Computed values

| crystal | space group | system | theory | theoretical widest DOS gap near the Fermi level EF [eV] | theoretical gap between the highest occupied and lowest unoccupied levels [eV] | expt. |
|---|---|---|---|---|---|---|
| I1 K1 O3 | R3 | neutral K vacancy (VK) (12-fold site), 40-atom supercell | HSE | 3.897 | 0.000 | undoped I1 K1 O3 (P1): optical gap = 4.02 eV (single crystal, 298 K, optical absorption edge) |